- wurtzite GaN [P63mc], As on N's site next to interstitial F, charge 0, spin 1/2, about Cs symmetry, nucleus: Ga with 4 N at 1.93 to 1.95 Å, 4.5 Å from the atom with the most spin, mean of 2 alike: HSE (remark: this charge is never the stable one) ⁶⁹Ga nuclear quadrupole coupling eQV_zz/h 6.59 MHz, asymmetry parameter of the electric-field-gradient (EFG) tensor 0.61, Voronoi spin population of the atom 0.003 electrons, l = 1 component of the spin population in the atom's PAW sphere 0.002 electrons, atomic d spin population ρ_d (PAW sphere) 0.002 electrons